Computed values

We ran DFT-PBEsol on Rh₄InAl₃ [P4/mmm] and found that its theoretical band gap is 0.00 eV.
We ran DFT-r2SCAN on CaAgZnSi2 [F222] (F222 order) and found that its formation energy is -0.34 eV/atom.